| compound | space group | theory | remark | energy of formation [eV per atom] |
|---|---|---|---|---|
| monoclinic C18H8N4Te2 | C2/m | rVV10 | - | 0.10 |
| monoclinic AgFeI4 | C2 | PET-OMat-S (machine-learned potential) | - | -0.37 |
| Mo4Al3 | Fmmm | BEEF-vdW | doubtful: it includes the strain energy of another functional's geometry | -0.11 |
| tetragonal TaW6Mo | P4/mmm | PBEsol | - | -0.06 |